DFT results

Crystal & Symmetry & Case & Functional & Remark & Result \\
\hline
Co & - & film with its surfaces parallel to the (001) planes, thickness ≈ 14 Å, Ni substituted for the outermost Co & PBE & - & calculated band gap 0.00 eV \\
Hf2IMgN3 & P4/mmm, No. 123 & (110) surface, d_slab = 11.2 Å & PBEsol & - & density of states within about 0.2 eV of the Fermi level 0.299 states/eV per atom \\
BaBi4Ca3F4S8 & - & two-dimensional (2D) nanosheet & HSE06@PBE & doubtful & electron affinity 4.31 eV \\
O4Pb3Sn & I4mm, No. 107 & two-dimensional (2D) nanosheet, 2-layer & r²SCAN+rVV10 & doubtful & electron affinity 1.85 eV \\